Formula	Functional	Remark	Result
a-Si0.53Al0.47O1.586N0.119	DFT (r2SCAN)	a learned potential made the glass	static relative permittivity εr 5.97
a-Ge20Sb24S56	hybrid DFT (HSE06)	a learned potential made the glass	calculated band gap (tail states excluded) 2.20 eV
amorphous 54.1PbO·8.1Bi2O3·37.8TeO2	DFT (r2SCAN)	a learned potential made the glass	static relative permittivity εr 21.2
amorphous 51.9Al2O3·33.3Y2O3·14.8SiO2	DFT (r2SCAN)	a learned potential made the glass	E_form -3.357 eV atom⁻¹